With r2SCAN disordered spins, we obtain for Ca3 F4 Mn2 N2 (Immm) (transition: Néel) a MFA antiferromagnetic ordering temperature T_N from disordered magnetic moments of 1573 K.